Compound	Case	Functional	Remark	Result
bare W(110)	HfI4 adsorbed on a full inhibitor layer of bis(dimethylamino)dimethylsilane (bound by SiMe2(NMe2)2 → SiC4H12N* + C2H6N*; 1.3 per nm²), 1.48 nm² cell	r2SCAN+rVV10	not checked against measurements; it binds more strongly between the inhibitors	molecular adsorption energy, E(surface + molecule) − E(surface) − E(molecule) -0.58 eV
SiMe3(NMe2) adsorbed on α-cristobalite SiO2(101) with 2.4 OSiMe3 and 2.4 OH per nm²	undissociated, 0.61 molecules/nm²	r2SCAN+rVV10	one of several forms of this termination	substrate deformation energy E_def,sub 0.48 eV; adsorbate preparation energy 0.12 eV; interaction energy of adsorbate and substrate frozen in their adsorbed geometries -1.19 eV; nonlocal dispersion component of E_ads -0.64 eV